First-principles data

Q: What does RPBE give for an isolated sheet of Ge2SbBiSe5 (two layers, turned 180°, Se over Sb) (remark: doubtful)?
A: The VBM depth below vacuum is 4.7 eV.

Q: What does LDA give for an isolated sheet of SnSiCS (two layers, turned 180°, Sn over Sn) (remark: doubtful)?
A: The VBM depth below vacuum is 3.8 eV.

Q: What does HSEsol give for an isolated sheet of ZrSeTe (two layers, turned 180°, Te over a hollow) (remark: doubtful)?
A: The VBM depth below vacuum is 5.8 eV.

Q: What does HSE06 give for an isolated sheet of ordered GaTe0.5Se0.5 (two layers, parallel, Te over Ga) (remark: doubtful)?
A: The VBM depth below vacuum is 5.9 eV.

Task: estimate the rev-vdW-DF2 result for an isolated sheet of molybdenum ditelluride (MoTe2).
Answer: VBM depth below vacuum 5.1 eV

Task: estimate the PBE+D3 result for a sheet of Zn2AsBr (two layers, turned 180°, Br over Br) (remark: doubtful).
Answer: VBM depth below vacuum 4.1 eV

Task: estimate the HSE06 result for an isolated sheet of bismuth selenide (Bi2Se3).
Answer: VBM depth below vacuum 6.4 eV

Task: estimate the HSE06+D3(BJ) result for an isolated sheet of Bi2SSe2 (two layers, parallel, Se over S).
Answer: VBM depth below vacuum 5.9 eV

Q: What does rev-vdW-DF2 give for an isolated sheet of Ge2Sb2S5 (two layers, parallel, S over Sb)?
A: The VBM depth below vacuum is 5.6 eV.

Task: estimate the HSE06 result for an isolated sheet of tungsten disulfide (WS2) (two layers, parallel, S over a hollow).
Answer: VBM depth below vacuum 5.9 eV

Task: estimate the r²SCAN+D3(BJ) result for a sheet of InGaSeTe (two layers, parallel, Te over In) (remark: doubtful).
Answer: VBM depth below vacuum 5.9 eV

Q: What does optB86b-vdW give for a sheet of SnSSe (two layers, parallel, S over S) (remark: doubtful)?
A: The VBM depth below vacuum is 6.0 eV.